First-principles data

Calculations on the gas-phase dissociative ionization e⁻ + FeCpEt(CO)2 → FeCp(CO)2⁺ + C2H5 + 2 e⁻ with ωB97M-V//ωB97X-D3(BJ) (remark: not checked against measurements) yield a thermochemical threshold energy at 0 K of 8.49 eV.
Calculations on the gas-phase reaction e + NbCl5(PH3) → NbCl4(PH3) + Cl⁺ + 2e with CCSD(T)//ωB97X-D3(BJ) (remark: not checked against measurements) yield a thermochemical threshold energy at 0 K of 15.82 eV.